First-principles data

With HSE, we obtain for Ir2CoZn (space group #160) an average DOS within approximately ±0.2 eV of the Fermi level of 0.410 states/eV per atom, a spin polarisation in the vicinity of the Fermi level of 8.19 % and a maximum site-projected spin moment of 2.180 μB.

Calculations on the (100) surface plane of Rh2Pd (space group #139) (8.1 Å thick) with GGA-PBEsol yield an average DOS within approximately ±0.2 eV of the Fermi level of 1.872 states/eV per atom.